CsO3Br (R3m)
functional: MACE-MPA-0 (machine-learned potential)
formation energy: -0.85 eV/atom
lab value: formation enthalpy = -89.82 kcal/mol (298 K)